{"compound": "Cu4Sr3Si2", "space_group": "No. 12", "method": "r2SCAN", "Cu 3d orbital occupancy per atom": 9.8, "EF-referenced center of mass of the occupied Cu 3d partial DOS [eV]": -3.46, "Si 3p orbital occupancy per atom": 3.9, "EF-referenced center of mass of the occupied Si 3p partial DOS [eV]": -2.90}
{"compound": "C20H13ClN2O3S", "space_group": "No. 2", "method": "r²SCAN+rVV10", "C 2p orbital occupancy per atom": 2.8, "DOS-weighted average of E − E_VBM over occupied C 2p states [eV]": -4.75, "H 1s orbital occupancy per atom": 0.7, "DOS-weighted average of E − E_VBM over occupied H 1s states [eV]": -5.56, "O 2p orbital occupancy per atom": 4.5, "DOS-weighted average of E − E_VBM over occupied O 2p states [eV]": -3.42}
{"compound": "C40 niobium disilicide", "space_group": "No. 181", "method": "r2SCAN", "Nb 4d orbital occupancy per atom": 4.6, "EF-referenced center of mass of the occupied Nb 4d partial DOS [eV]": -2.88, "Si 3p orbital occupancy per atom": 2.6, "EF-referenced center of mass of the occupied Si 3p partial DOS [eV]": -4.21}
{"compound": "Ba2PdCuZn6", "space_group": "Fm-3m", "method": "r2SCAN", "Zn 3d orbital occupancy per atom": 10, "EF-referenced center of mass of the occupied Zn 3d partial DOS [eV]": -7.46}
{"compound": "TlRb3Cs2F6", "space_group": "No. 12", "method": "r2SCAN", "Tl 6p orbital occupancy per atom": 0.5, "DOS-weighted average of E − E_VBM over occupied Tl 6p states [eV]": -2.22, "F 2p orbital occupancy per atom": 5.8, "DOS-weighted average of E − E_VBM over occupied F 2p states [eV]": -1.41}
{"compound": "Ga3InPt4Sr2", "space_group": "No. 115", "method": "r2SCAN", "Ga 4s orbital occupancy per atom": 1.3, "EF-referenced center of mass of the occupied Ga 4s partial DOS [eV]": -6.73, "Ga 4p orbital occupancy per atom": 2.3, "EF-referenced center of mass of the occupied Ga 4p partial DOS [eV]": -3.34}
{"compound": "CuNi4Y2Sb3", "space_group": "No. 115", "method": "r2SCAN", "Y 4d orbital occupancy per atom": 2.2, "EF-referenced center of mass of the occupied Y 4d partial DOS [eV]": -2.62, "Ni 3d orbital occupancy per atom": 9.0, "EF-referenced center of mass of the occupied Ni 3d partial DOS [eV]": -1.92, "Cu 3d orbital occupancy per atom": 9.8, "EF-referenced center of mass of the occupied Cu 3d partial DOS [eV]": -2.88}
{"compound": "TaInBiO6", "space_group": "No. 102", "method": "r2SCAN", "In 5p orbital occupancy per atom": 0.7, "EF-referenced center of mass of the occupied In 5p partial DOS [eV]": -4.36, "Ta 5d orbital occupancy per atom": 2.3, "EF-referenced center of mass of the occupied Ta 5d partial DOS [eV]": -4.47, "O 2p orbital occupancy per atom": 4.9, "EF-referenced center of mass of the occupied O 2p partial DOS [eV]": -3.23}
{"compound": "Zr2TeSe2", "space_group": "C2/c", "method": "r2SCAN", "Zr 4d orbital occupancy per atom": 3.0, "EF-referenced center of mass of the occupied Zr 4d partial DOS [eV]": -3.29, "Te 5s orbital occupancy per atom": 1.7, "EF-referenced center of mass of the occupied Te 5s partial DOS [eV]": -11.88, "Te 5p orbital occupancy per atom": 4.4, "EF-referenced center of mass of the occupied Te 5p partial DOS [eV]": -3.39}
{"compound": "Al3Rh2NiTiHf2", "space_group": "No. 38", "method": "r2SCAN", "Rh 4d orbital occupancy per atom": 8.3, "EF-referenced center of mass of the occupied Rh 4d partial DOS [eV]": -3.20, "Al 3p orbital occupancy per atom": 2.4, "EF-referenced center of mass of the occupied Al 3p partial DOS [eV]": -3.09}
{"compound": "Cu4Hf3Si4", "space_group": "No. 71", "method": "r2SCAN", "Hf 5d orbital occupancy per atom": 3.3, "EF-referenced center of mass of the occupied Hf 5d partial DOS [eV]": -2.71, "Cu 3d orbital occupancy per atom": 9.6, "EF-referenced center of mass of the occupied Cu 3d partial DOS [eV]": -4.25, "Si 3p orbital occupancy per atom": 3.3, "EF-referenced center of mass of the occupied Si 3p partial DOS [eV]": -4.00}
{"compound": "Sn2Cs2SeS2", "space_group": "No. 12", "method": "r²SCAN+rVV10", "Cs 5p orbital occupancy per atom": 6.0, "DOS-weighted average of E − E_VBM over occupied Cs 5p states [eV]": -9.25, "Sn 5s orbital occupancy per atom": 1.7, "DOS-weighted average of E − E_VBM over occupied Sn 5s states [eV]": -6.52, "Sn 5p orbital occupancy per atom": 2.0, "Se 4p orbital occupancy per atom": 4.9}